LAK on r²SCAN geometries predicts that an O atom (bonded to 3 Ga; 2.53 Å from the defect) at an O vacancy holding one H (charge +1; as H on metal; the missing O was bonded to 1 In, 1 Ga and 1 Zn; nearest metals Zn at 1.9 Å, Ga at 2.0 Å, In at 2.2 Å, Ga at 2.6 Å and Ga at 2.9 Å) in amorphous InGaZnO4 (remark: such values missed their lab check; a learned potential made the glass) has a ¹⁷O QCC (C_Q) of 6.14 MHz.